First-principles data

compound & symmetry & system & functional & remark & result \\
\hline
rhombohedral PtNi & R$\bar{3}$m, rhombohedral & spin-restricted & WC & doubtful: it includes the strain energy of another functional's geometry & energy with respect to the ferromagnetically initialized state 50.37 meV per Ni atom \\
monoclinic BaMo$_{2}$O$_{5}$ & C2/m, monoclinic & - & DFT-PBEsol & - & DOS within ~0.4 eV of E$_{F}$ 0.360 states/eV per atom \\
rhombohedral HfTeHI & R3m, rhombohedral & shear strain of +6.75% between the [1$\bar{1}$00] and [0001] directions & HSE06+D3 & - & mean nearest-neighbor separation 2.516 Å; shortest center-to-vertex distance in the Hf coordination polyhedron 2.145 Å; first-shell Hf bond distance (max.) 2.149 Å \\
Sc2SnO & P63/mmc & - & DFT (LDA) & - & E$_{form}$ -2.1 eV atom⁻¹ \\
orthorhombic BaLaNO & Pca2$_{1}$, orthorhombic & - & DFT-HSE06 & - & calculated smallest valence-to-conduction band gap at the same k-point 2.134 eV \\
Ta2PtAl3 & R-3m & - & DFT-PBEsol & - & E$_{form}$ -0.6 eV atom⁻¹ \\
cubic Gd$_{2}$Sn$_{2}$O$_{7}$ & Fd$\bar{3}$m, cubic & shear strain of +5.4% between the [110] and [001] directions & DFT-r2SCAN & - & magnetic moment 1.3 μB/atom \\
rhombohedral InSbS$_{2}$ & R3m, rhombohedral & - & rVV10 & without LO-TO splitting & ω$_{max}$(Γ) 229 cm⁻¹ \\